Calculations on Y2TiLi6 (P6/mmm) with MACE-MPA-0 (machine-learned potential) yield a modulus of rigidity (Hill average) of 13.40 GPa, an E_VRH of 34.97 GPa, a single-crystal elastic constant C11 of 46.27 GPa, a single-crystal elastic constant C12 of 26.06 GPa, a single-crystal elastic constant C13 of 21.01 GPa and a single-crystal elastic constant C33 of 41.13 GPa.